First-principles data

* orthorhombic Al₂GaB₂N₅ [Imm2], at 2 GPa: DFT (PBEsol) (remark: without LO-TO splitting) ω_max(Γ) 992 cm^-1
* cubic GaNi₄Lu [F-43m]: HSE06 hybrid DFT density of states within about 0.2 eV of the Fermi energy 0.524 states/eV per atom
* trigonal ordered W₀.₅Mo₀.₅S₁.₅Te₀.₅ [P3m1]: DFT (PBEsol) (remark: doubtful: the gap is so narrow that the bands may be crossed or inverted) computed smallest direct gap 0.733 eV
* tetragonal NiPd₂RuGe₂ [P-4m2]: HISS density of states within about 0.2 eV of the Fermi energy 0.437 states/eV per atom